Computed values

r²SCAN run on Ti2SiC (P63/mmc), interstitial Li finished: binding energy of an extra lithium atom to the host lattice = -1.21 eV, insertion voltage V_ins (one Li atom added) = -1.21 V, lattice volume expansion due to a single lithium interstitial = 10.3 Å³, change in total magnetic moment of the cell on adding one Li atom = 0.00 μB